Calculated properties

formula; symmetry; case; functional; remark; result
Mn6IrPt; P-6m2; under biaxial strain of +1.5% in the (0001) plane; vdW-DF-C09; doubtful: it includes the strain energy of another functional's geometry; E_strain 22.58 meV atom⁻¹
Cs2PtCl6; Fm-3m; [001] axis strained uniaxially by +1.5%; r2SCAN meta-GGA; -; "E_strain 0.312 meV atom⁻¹; applied uniaxial stress (σ > 0 for tension) 0.219 GPa"
In3GaP4; P-4m2; -1.6% biaxial strain in the (001) plane; GFN1-xTB (tight binding); -; "E_strain 3.491 meV atom⁻¹; half-trace of the in-plane stress tensor (compression negative) -1.394 GPa"
ordered Ni3Ga0.5Al0.5; P4/mmm; under biaxial strain of +3% in the (001) plane; PET-OMat-S (machine-learned potential); -; "E_strain 10.56 meV atom⁻¹; half-trace of the in-plane stress tensor (compression negative) 4.615 GPa"
ordered AgAl0.5In0.5Te2; I-4; +1.6% biaxial strain parallel to (001), zero out-of-plane strain; r2SCAN meta-GGA; -; "E_strain 4.646 meV atom⁻¹; half-trace of the in-plane stress tensor (compression negative) 1.407 GPa"
Si4GeC3; Cm; [010] axis strained uniaxially by +1.5%; DFT (PBE); doubtful; "E_strain 1.619 meV atom⁻¹; applied uniaxial stress (σ > 0 for tension) 2.396 GPa"
ordered Ge0.2Si0.8; Cm; +1% biaxial strain parallel to (100), zero out-of-plane strain; PET-OMat-S (machine-learned potential); -; "E_strain 2.624 meV atom⁻¹; half-trace of the in-plane stress tensor (compression negative) 1.954 GPa"
ordered Ta1.5Nb0.5VN3; P321; under biaxial strain of -1.6% in the (0001) plane; DFT (PBEsol); -; "E_strain 12.15 meV atom⁻¹; half-trace of the in-plane stress tensor (compression negative) -11.43 GPa"
Sn4Ge3C; P-43m; +2.4% strain along [111], no Poisson relaxation; DFT (PBEsol); -; "E_strain 4.707 meV atom⁻¹; applied uniaxial stress (σ > 0 for tension) 2.677 GPa"
Ni2AsBr; P-4m2; +3.6% strain along [100], no Poisson relaxation; DFT (PBEsol); -; "E_strain 7.347 meV atom⁻¹; applied uniaxial stress (σ > 0 for tension) 3.561 GPa"
ordered In0.5Ga0.5Se; R3m; [1-100] axis strained uniaxially by +3%; PET-OMAD-S+D3(BJ) (machine-learned potential); -; "E_strain 4.419 meV atom⁻¹; applied uniaxial stress (σ > 0 for tension) 1.904 GPa"
Mg2CdZn3O6; Cm; [001] axis strained uniaxially by -1.5%; DFT (PBEsol); -; "E_strain 0.820 meV atom⁻¹; applied uniaxial stress (σ > 0 for tension) -1.425 GPa"
NiO; -; nanosheet, uniaxial strain εyy = +1.6%, y in-plane and ⊥ shortest lattice vector; rigid-ion Morse (force field); -; "E_strain 3.788 meV atom⁻¹; uniaxial stress (tension positive) 1.874 N/m"
ordered Hf0.5Ti0.5SiO4; Pm; under biaxial strain of -3% in the (001) plane; DFT (PBE); -; "E_strain 20.98 meV atom⁻¹; half-trace of the in-plane stress tensor (compression negative) -11.35 GPa"
C40 WSi2; -; +2.25% biaxial strain parallel to (10-10), zero out-of-plane strain; r2SCAN meta-GGA; -; "E_strain 23.78 meV atom⁻¹; half-trace of the in-plane stress tensor (compression negative) 12.07 GPa"
TiMo3Se3Te5; P3m1; under biaxial strain of +3% in the (0001) plane; rev-vdW-DF2; doubtful; E_strain 18.67 meV atom⁻¹
ZrTaNb2N4; P-6m2; [0001] axis strained uniaxially by -1.5%; PET-MAD-S 1.6 (machine-learned potential); -; "E_strain 4.063 meV atom⁻¹; applied uniaxial stress (σ > 0 for tension) -7.879 GPa"
ScAlO3; R32; +2% uniaxial strain along [0001]; DFT (PBEsol); -; "E_strain 3.060 meV atom⁻¹; applied uniaxial stress (σ > 0 for tension) 5.179 GPa"
In2AlP2Sb; I-4m2; +1.5% biaxial strain in the (001) plane, other dimensions held; r2SCAN meta-GGA; -; "E_strain 5.231 meV atom⁻¹; half-trace of the in-plane stress tensor (compression negative) 2.052 GPa"
ordered SnS0.25Se0.375Te0.375; Pmm2; under biaxial strain of -2% in the (010) plane; SevenNet-0 (machine-learned potential); -; "E_strain 3.018 meV atom⁻¹; half-trace of the in-plane stress tensor (compression negative) -0.797 GPa"
Au2Ag7Sn3; Amm2; +3.6% shear strain between [010] and [100]; PET-OMAD-S (machine-learned potential); -; "E_strain 0.989 meV atom⁻¹; shear component of the stress tensor 0.539 GPa"
MgPbO2; P4/nmm; +1.6% strain along [001], no Poisson relaxation; DFT (PBEsol); -; "E_strain 0.060 meV atom⁻¹; applied uniaxial stress (σ > 0 for tension) 0.344 GPa"
In2SbAs; P-4m2; +3% biaxial strain in the (001) plane; DFT (PBEsol); doubtful; E_strain 9.347 meV atom⁻¹
ordered W0.5Mo0.5SeTe; P-6m2; under biaxial strain of +0.75% in the (0001) plane; PET-OMat-S+D3(BJ) (machine-learned potential); -; "E_strain 1.491 meV atom⁻¹; half-trace of the in-plane stress tensor (compression negative) 1.432 GPa"